{"formula": "amorphous-phase InGaZnO4", "case": "O atom (bonded to 1 In, 1 Ga and 1 Zn; to 1 In, 1 Ga and 2 Zn without the defect; 3.81 Å from the defect) at interstitial H (charge -1; as a hydroxyl; nearest metals Zn at 2.3 Å, Ga at 2.4 Å, Zn at 2.6 Å, Ga at 2.7 Å and Zn at 2.7 Å)", "xc": "HSE06 on r²SCAN geometries", "remark": "such values missed their lab check; a learned potential made the glass; the structure isn't a minimum in HSE06; it may ionize in a larger cell; metals trap two of the electrons, and in HSE06 such forms are almost never as stable as charge +1; includes a lasting rearrangement of the glass", "¹⁷O quadrupolar coupling constant C_Q [MHz]": 3.53}
{"formula": "gas-phase reaction PtF → Pt + F", "xc": "a collision-limit estimate on PBE0-D3(BJ)", "remark": "not checked against measurements; spin-orbit coupling is treated only roughly; a ground state's spin is unsure", "log10 of the upper limit to the high-pressure-limit rate constant (s⁻¹) at 200 °C": -16.6, "log10 of the upper limit to the high-pressure-limit rate constant (s⁻¹) at 300 °C": -11.0, "log10 of the upper limit to the high-pressure-limit rate constant (s⁻¹) at 400 °C": -7.1}
{"formula": "amorphous In-Ga-Zn oxide (In:Ga:Zn = 4:1:1)", "case": "In atom (bonded to 5 O; 3.20 Å from the defect) at interstitial H (charge +1; as a hydroxyl; nearest metals In at 2.6 Å, In at 2.6 Å, In at 2.7 Å, In at 3.2 Å and In at 3.5 Å)", "xc": "HSE06 on r²SCAN geometries", "remark": "such values missed their lab check, which had only other elements; a learned potential made the glass; the structure isn't a minimum in HSE06", "¹¹⁵In C_Q [MHz]": 285}
{"formula": "amorphous mixed oxide of indium, gallium and zinc in the atomic proportions 1:2:1", "case": "O atom (bonded to 1 In, 2 Ga and 1 Zn; 3.89 Å from the defect) at interstitial H (charge -1; as a hydroxyl; nearest metals Ga at 2.3 Å, In at 2.4 Å, Ga at 2.6 Å, Zn at 2.6 Å and In at 2.6 Å)", "xc": "HSE06 on r²SCAN geometries", "remark": "such values missed their lab check; a learned potential made the glass; metals trap two of the electrons, and in HSE06 such forms are almost never as stable as charge +1; includes a lasting rearrangement of the glass", "¹⁷O quadrupolar coupling constant C_Q [MHz]": -1.80}
{"formula": "perovskite SrTiO3 with 1 Hf for Ti in 4 formula units", "case": "(001) film at +1% biaxial strain, space group P1, pseudocubic axes a ≤ b", "xc": "DFT-LDA", "remark": "not checked against measurements; for one orientation of the dopants; the cell is polar, so this may be a frozen ferroelectric's response; omits the quantum motion that keeps real SrTiO3 non-polar; includes local shifts around the defects", "ionic polarisation (point-charge model, formal valences) [μC/cm2]": 16.1}
{"formula": "gaseous triethoxyarsine (As(OEt)3)", "case": "C atom (bonded to 2 H, O and C; one of 3 alike), free molecule", "xc": "RPBE ΔSCF on r²SCAN+rVV10 geometries", "remark": "its lab check passed, but lacked some of these elements", "C 1s core-electron binding energy (CEBE) relative to vacuum after calibration to a single measured line [eV]": 291.86, "ΔBE(C 1s) vs. gas-phase CH4 (reference C bonded to 4 H) [eV]": 1.02}
{"formula": "I atom loss from gaseous SiF2I to form SiF2", "xc": "PBE0-D3(BJ)//ωB97X-D3(BJ)", "remark": "not checked against measurements", "bond cleavage energy at 0 K [eV]": 1.39}
{"formula": "N_i at the asymmetric 70° GB (10 -6 -4 1)/(8 -6 -2 -9), hcp Ru", "case": "stability rank 118 (of 130 sites, from the most stable down) by ML interatomic potential, 0.99 solute atoms per nm² of area", "xc": "LAK + Landauer transport", "remark": "the same calculation in r2SCAN missed its lab check on pure metals' clean boundaries", "RA_doped − RA_clean [fΩ m²]": 0.073, "ASR (area-specific resistance) [fΩ m²]": 0.838, "mean reflection coefficient for electrons arriving from the (10 -6 -4 1) grain [%]": 54.2, "mean reflection coefficient for electrons arriving from the (8 -6 -2 -9) grain [%]": 59.7, "Landauer conductance per unit area [×10¹⁵ S/m²]": 0.6800}
{"formula": "Ge (germanium)", "sg": "Fd-3m, No. 227", "case": "shear plane (111), shear direction [11-2], constant isotropic confining pressure 4 GPa, all other stresses relaxed, stress and strain zeroed after pressurization", "xc": "DFT (r2SCAN)", "length of the most stretched Ge–Ge bond at 17.5% shear strain [Å]": 2.453, "length of the most stretched Ge–Ge bond at 21% shear strain [Å]": 2.458, "length of the most stretched Ge–Ge bond at 24.5% shear strain [Å]": 2.464, "length of the most stretched Ge–Ge bond at 28% shear strain [Å]": 2.470, "length of the most stretched Ge–Ge bond at 31.5% shear strain [Å]": 2.478, "length of the most stretched Ge–Ge bond at 35% shear strain [Å]": 2.486}
{"formula": "TiSi2", "sg": "Fddd", "case": "Nb on Si's site", "xc": "DFT (r2SCAN)", "remark": "not checked against measurements", "Nb impurity formation energy, referenced to bulk Nb and bulk Si [eV]": 1.43}
{"formula": "Rh(C2H5)(PF3)2(a) → Rh(PF3)2(a) + C2H5(a) on the rhodium (111) surface", "xc": "optB88-vdW//rev-vdW-DF2", "remark": "this method puts whole depositions too far uphill", "energy of reaction with all species adsorbed separately [eV]": 0.06}
{"formula": "(110)-oriented TiO2/HfO2 superlattice in the rutile structure", "case": "1/3 cation-layer repeat, stress σ = 0, SG Pm, ideal rutile axes, a ≤ b", "xc": "r²SCAN+rVV10", "remark": "this method missed its lab check; the cell is polar, so this may be a frozen ferroelectric's response; undoped rutile TiO2 comes out much too soft", "a-axis soft-mode frequency [1/cm]": 206, "soft-mode frequency along the b axis [1/cm]": 206, "soft phonon frequency for polarization along c [1/cm]": 253, "ratio of the soft-mode dielectric strength to the ionic permittivity along a": 0.36, "relative contribution of the soft mode to the lattice dielectric constant along b": 0.36, "relative weight of the soft mode in the phonon part of the permittivity (E ∥ c)": 0.33}
{"formula": "amorphous mixed oxide of indium, gallium and zinc in the atomic proportions 2:1:2", "case": "Ga atom (bonded to 4 O; 3.39 Å from the defect) at an O vacancy (charge +2; the missing O was bonded to 1 In, 1 Ga and 1 Zn; nearest metals Zn at 2.3 Å, Ga at 2.7 Å, In at 3.0 Å, In at 3.1 Å and Ga at 3.4 Å)", "xc": "HSE06 on r²SCAN geometries", "remark": "such values missed their lab check; a learned potential made the glass", "⁷¹Ga NMR quadrupolar coupling parameter C_Q [MHz]": 19.3}
{"formula": "Mo (molybdenum)", "sg": "Im-3m, No. 229", "case": "substitutional copper", "xc": "r²SCAN + defect scattering theory", "residual resistivity increase per at.% of defects, dilute limit [μΩ cm per at.%]": 5.54}
{"formula": "cubic gallium monoarsenide", "case": "gallium vacancy, charge -2, spin 1/2, about C3v symmetry, nucleus: Ga with 4 As at 2.44 to 2.49 Å, 5.97 Å from the atom with the most spin, mean of 3 alike", "xc": "DD-PBE0 on HSE06 geometries", "remark": "sensitive to the k-mesh", "spin density integrated over the atom's Voronoi cell [electrons]": 0.015}
{"formula": "the gas-phase dissociative electron attachment e⁻ + HfCl4(py) → HfCl3(py)⁻ (rearranged) + Cl", "case": "py: pyridine", "xc": "ωB97M-V//ωB97X-D3(BJ)", "remark": "not checked against measurements", "minimum energy thermochemically required for the reaction at 0 K [eV]": 2.63}
{"formula": "fcc Cu(111)/Cu(111) interface with 7.5 × 10¹⁴ N atoms/cm² between the two sides", "case": "from the lower lead upward, close-packed rows aligned, the leads mutually twinned", "xc": "DFT (PBEsol)", "remark": "the same calculation in r2SCAN missed its lab check; an idealized interface; the parted faces rebuild; a lower structure may exist", "W_sep at the weakest cut [J m-2]": 2.48}
{"formula": "O vacancy near the interface of monoclinic HfO2(001) on amorphous SiO2", "case": "at a depth of 1.5 Å in monoclinic HfO2 from interface 1", "xc": "DFT (r2SCAN)", "remark": "one site in one model; shallow levels aren't counted", "favoured charge state with the Fermi level at the valence band edge of monoclinic HfO2 [e]": 2, "most stable charge state with the Fermi level at the conduction-band minimum of monoclinic HfO2 [e]": 0.00}
{"formula": "amorphous gallium zinc oxide with an atomic Ga:Zn ratio of 1:5", "case": "O atom (neighbours Zn at 1.91 Å (which has 3 O), Zn at 1.98 Å (4 O), Zn at 1.99 Å (4 O), Zn at 2.05 Å (4 O); 2.8 Å from the defect) at an O vacancy (charge +1; the missing O was bonded to 1 Ga and 2 Zn; nearest metals Ga at 1.7 Å, Zn at 1.9 Å, Zn at 2.0 Å, Ga at 3.1 Å and Zn at 3.2 Å)", "xc": "DFT (r2SCAN)", "remark": "a learned potential made the glass; this form is never the stable one in HSE06", "spin-up minus spin-down s-electron count in the atomic PAW sphere [electrons]": 0.004, "p component of the local spin magnetization in the PAW sphere [electrons]": 0.057}
{"formula": "a-Al2O3 with an OH site density of 7.2 sites/nm²", "case": "reaction [C2H5O]* + Ru(tmm)(CO)3 → [C2H5O]Ru(tmm)(CO)2* + CO (Ru(tmm)(CO)3 = tricarbonyl(trimethylenemethane)ruthenium) at a full inhibitor layer of ethanol (bound by EtOH + OH* → C2H5O* + H2O; 5.4 per nm²), less one molecule per cell,, cell footprint 1.11 nm²", "xc": "rev-vdW-DF2//r²SCAN+rVV10", "remark": "not checked against measurements; one patch of a glass that a learned potential made; the separated products may be too high; the slab has a lower form", "reaction energy to the fully separated products, referenced to the separated reactants [eV]": 1.29}
{"formula": "lone rhenium atom on a free-standing one-layer 1H-MoS2 membrane with one missing S atom in the top face", "case": "adsorbed from below", "xc": "r²SCAN+rVV10", "remark": "this method missed its lab check", "height relative to the layer mid-plane (negative below) [Å]": -2.50}
{"formula": "Y-substituted wurtzite Al0.75Sc0.25N (2.08% cation-site substitution)", "case": "unstressed, disorder represented by a single Al35Sc12YN48 quasirandom cell", "xc": "DFT (PBEsol)", "piezoelectrically stiffened longitudinal sound velocity along the c axis [km s⁻¹]": 8.88}
{"formula": "single Au atom on S-deficient freestanding monolayer 1H-MoS2, two neighbouring S atoms removed from the top surface", "case": "adsorption from the upper side, 79 sheet atoms per supercell", "xc": "HSE06+rVV10 on r²SCAN+rVV10 geometries", "E_HOMO − E_vac (atom side) [eV]": -5.52, "lowest unoccupied eigenvalue aligned to the electrostatic vacuum potential on the atom's side [eV]": -4.66}
{"formula": "substitutional Br at the Al site 4.3 Å below the Al/Rh-terminated RhAl(110) surface", "xc": "rev-vdW-DF2", "height of Br relative to the top atomic plane of the clean surface [Å]": -4.24, "Br displacement from the ideal lattice site [Å]": 0.07, "shortest Br–Rh distance [Å]": 2.58, "shortest Br–Al distance [Å]": 3.02, "Bader charge of the bromine atom [e]": -0.18, "largest atomic displacement in the host lattice [Å]": 0.10}
{"formula": "SiGe (F-43m) at 6.25% Ga occupancy of the Si site (1.5×10²¹ Ga atoms per cm³)", "case": "ordered alloy, neutral dopants in a periodic supercell, undoped r2SCAN lattice parameters", "xc": "DFT (r2SCAN)", "remark": "not checked against measurements", "average linear lattice expansion if the cell were free to relax [%]": 0.123, "lattice strain Δa/a_0 normalised by the number of dopant atoms per unit volume [Å³]": 0.84, "calculated strain-only band gap change ΔE_g on doping [eV]": 0.006}
{"formula": "abstraction reaction ZrCl4 + CH3 → ZrCl3 + CH3Cl in the gas phase", "xc": "r²SCAN-D4//ωB97X-D3(BJ)", "remark": "the same calculation in ωB97M-V missed its lab check on activation energies; the saddle lies below the separated products", "activation enthalpy at 298 K relative to the separated reactants on the doublet surface [kJ/mol]": 81.9}
{"formula": "first intermediate in the aqueous cleavage of the In-O bond of [In(OH)3-OSi(OH)3]⁻ (a cluster model of a silicate of In) by HF with H3O⁺", "case": "3 further explicit waters, etchant at 1 mol/L, its parts already together, a path on which the metal first binds the new group; at this point: with the bond whole and a new group other than water on the metal", "xc": "B3LYP-D4/C-PCM", "length of the In–O bond to the leaving group [Å]": 2.129, "interatomic distance between In and F in the new bond [Å]": 2.068, "bond angle between the newly attached and departing groups [degrees]": 171}
{"formula": "amorphous In-Ga oxide (In:Ga = 3:1)", "case": "O atom (bonded to 4 In; 3.15 Å from the defect) at an O vacancy (charge +2; the missing O was bonded to 4 In and 1 Ga; nearest metals Ga at 2.2 Å, In at 2.2 Å, In at 2.4 Å, In at 2.5 Å and In at 2.6 Å)", "xc": "LAK on r²SCAN geometries", "remark": "such values missed their lab check; a learned potential made the glass; includes a lasting rearrangement of the glass", "¹⁷O quadrupolar coupling constant C_Q [MHz]": 1.90}
{"formula": "H-terminated Si(100)-(2×1), one H per dimer atom, after substituting Cl for 5.1 H per nm²", "case": "reaction H(surface) + HCl(g) → Cl(surface) + H2(g), simulation cell with a 1.18 nm² cross-section parallel to the surface", "xc": "RPBE//r²SCAN+rVV10", "remark": "r2SCAN+rVV10 missed its lab check on metals", "mean energy of reaction for building up this coverage from zero [eV]": -0.60, "mean energy of reaction for raising the coverage from 3.4 per nm² to this value [eV]": -0.55}
{"formula": "gaseous TaF2Cl2⁻", "case": "singlet, anion of: dichlorodifluorotantalum", "xc": "ωB97X-D3(BJ)", "Hirshfeld charge on Ta [e]": 0.21, "per-atom F Hirshfeld charge [e]": -0.29, "per-atom Cl Hirshfeld charge [e]": -0.32}
{"formula": "Al1 Zr1", "sg": "Cmcm, No. 63", "case": "aluminum on the zirconium site", "xc": "RPBE + dilute-defect thermodynamics with r²SCAN vibrations", "remark": "not checked against measurements", "log10 c_eq (per lattice site) at 400 °C, stoichiometric composition": -8.8, "log10 c_eq (per lattice site) at 400 °C, Al-rich by 0.2 at.%": -2.7, "log10 c_eq (per lattice site) at 400 °C, Zr-rich by 0.2 at.%": -14.9}
{"formula": "interstitial Ga atom in a-SiOₓ (x = 1.5)", "case": "net charge 0, mean of per-cell minimum-energy sites", "xc": "DFT (r2SCAN)", "remark": "this method missed its lab check; the glass is a bond-switching model", "NN distance around Ga [Å]": 2.70}